{"compound": "C on Ga's site with added H near the interface of Al2O3 on GaN(0001)", "system": "3.3 Å into the GaN from interface 1, the Ga face, (0001), of GaN against Al2O3", "method": "TASK", "remark": "one site in one model; a metastable level in HSE06; the passivant doesn't stay bonded at the defect; the same calculation in HSE06 missed its lab check", "transition level above valence band of GaN (+2/+1) [eV]": 1.86, "transition level above valence band of GaN (+1/0) [eV]": 1.85}